Ca2HFBr2 in P-4m2 was studied in rVV10, where its calculated E$_{gap}$ equals 4.07 eV.

The (10$\bar{1}$0) surface of rhombohedral ordered Sc$_{0.5}$Ga$_{0.5}$N in R$\bar{3}$m (5.4 Å thick film) was studied in LAK, where its calculated E$_{gap}$ equals 1.20 eV.

Within WC, the (101) surface of tetragonal YRhPO in P4/nmm (10.5 Å thick film) is found to have a calculated E$_{gap}$ of 0.00 eV.

rhombohedral Cu$_{2}$MoCl$_{6}$ in R3 was studied in PBEsol+DMFT, where its calculated E$_{gap}$ equals 0.00 eV.

The (010) surface of orthorhombic InAl$_{4}$As$_{3}$Sb$_{2}$ in Imm2 (8.4 Å thick film) was studied in HSE12s, where its calculated E$_{gap}$ equals 1.32 eV.

Within HSE06@PBE, monoclinic CdHgZnS$_{3}$ in C2 is found to have a calculated E$_{gap}$ of 1.57 eV.

Within hybrid DFT (HSE06), tetragonal Hf$_{5}$NbFe$_{4}$ in P4/mmm is found to have a calculated E$_{gap}$ of 0.00 eV.

Within BLYP, orthorhombic La$_{3}$YBiSb$_{3}$ in Amm2 is found to have a calculated E$_{gap}$ of 0.00 eV.

The (100) surface of monoclinic Sc$_{3}$Pd$_{7}$ in C2/m (14.1 Å thick film) was studied in r2SCAN+SOC, where its calculated E$_{gap}$ equals 0.00 eV.

monoclinic TaTi$_{3}$Cu$_{6}$Ga$_{2}$ in Cm was studied in vdW-DF-C09, where its calculated E$_{gap}$ equals 0.00 eV.

Within HISS, the (110) surface of tetragonal ScHf$_{4}$Rh$_{5}$ in P4/mmm (9.2 Å thick film) is found to have a calculated E$_{gap}$ of 0.00 eV.

rhombohedral Au$_{3}$In$_{3}$Sb in R$\bar{3}$ was studied in HSEsol, where its calculated E$_{gap}$ equals 0.00 eV.